Simulation summary

r2SCAN gives Ga substituting for Ni in Na2NiFeF7 in Imma (1 in 4) (remark: not the ground state) a net spin moment of the cell of 25 μB and a largest spin moment on one atom of 4.048 μB.
MACE-MPA-0 (machine-learned potential) gives Pd₅NiCo₆Fe₄ in P1̄ a bulk modulus of 170 GPa.
HISS predicts that the (110) facet of V₂Y₂O₇ in C2/m (16.0 Å film) (remark: doubtful) has an ionization potential of 4.23 eV.
PBEsol gives a (110) thin film of CoIr₂ (about 9 Å thick ({100} on the underlying cubic axes)) a lattice constant a of 3.767 Å, a lattice constant b of 10.87 Å, a mean distance to the nearest neighbour of 2.504 Å and a height between the outermost atoms of 7.392 Å.
HSE06 predicts that the (112̄0) facet of AlRuZr₄C₂ in P6̄m2 (4.9 Å film) has a work function of 3.21 eV.
PBEsol predicts that the point defect Sn_{Ge} (8-fold site) in InPt₄Y₂Ge₃ in C222 (1 in 9) has a substitution energy of -0.08 eV.
PBEsol gives the (10-11) surface of MgFe6Ge6 in P6/mmm (3.8 Å film) a work function of 4.53 eV.
r2SCAN+D3(BJ) predicts that the point defect Sb_{Ge} in AgPdSrGe₂ in I4̄m2 (1 in 10) has a density of states within about 0.4 eV of the Fermi level of 0.398 states/eV per atom.
r2SCAN+rVV10 predicts that the (112̄0) facet of NbZr₃N₄ in R3̄m (8.0 Å film) has a work function of 3.18 eV.
HSE06 gives the point defect Cd_{Al} (next to 4 Co and 4 Ni) in Al₄Ni₃Co in Pmmm (1 in 16) a density of states within about 0.4 eV of the Fermi level of 0.326 states/eV per atom.
PBEsol predicts that a (010) thin film of Fe₂P₂O₇ (about 12 Å thick, with Co for the outermost Fe) has an electron affinity of 5.17 eV.
HSE06 gives GaBAl₆N₄As₄ in P1 (remark: doubtful: it includes the strain energy of another functional's geometry) an energy of mixing from GaAl3N2As2 and BAl3N2As2 in the Cm structure of -0.492 meV/atom.